PBEsol+D3(BJ) predicts that BaGaAl in P4/nmm has a calculated HOMO-LUMO energy gap ΔE_HL of 0.000 eV.
GGA-PBEsol predicts that As substituting for N in Sr3NBi in Pm-3m (1 in 7) has a calculated HOMO-LUMO energy gap ΔE_HL of 0.199 eV.
MGGAC gives a Pb(Al) center in K₂AlH₅ in P4/mmm (1 in 4) a calculated HOMO-LUMO energy gap ΔE_HL of 0.000 eV.
GGA-PBEsol gives In3Ga2Al3As8 in Cm (remark: doubtful: it relaxed to a cell whose proportions differ from the given one's by over 8%) a calculated HOMO-LUMO energy gap ΔE_HL of 0.176 eV.
r²SCAN+rVV10 predicts that a neutral V(Mg) center (4-fold site) in Mg₃BN₃ in P4/mmm (56-atom cell) has a calculated HOMO-LUMO energy gap ΔE_HL of 0.000 eV.
HSE predicts that ordered HgSe₀.₅Te₀.₅ in P4̄m2 has a calculated HOMO-LUMO energy gap ΔE_HL of 0.135 eV.
HSE06+D3(BJ) gives F substituting for O in MoOCl4 in I4 (1 in 4) (remark: doubtful: the cell's symmetry or starting geometry may have kept it from a lower structure) a calculated HOMO-LUMO energy gap ΔE_HL of 0.000 eV.
HSE gives a Se(As) center (site 1 of 2) in ordered InP₀.₅As₀.₅ in R3 (1 in 8) a calculated HOMO-LUMO energy gap ΔE_HL of 0.000 eV.